Simulation summary

CsTlPo₄ (P4/mmm)
functional: r²SCAN+rVV10, for the best-conducting or the mean polarisation
lowest plasmon energy for the most conductive or the average polarisation: 5.22 eV

Sn₃(BO₃)₂ (R-3c)
functional: r²SCAN+rVV10
atomic volume: 14.4 Å³ per atom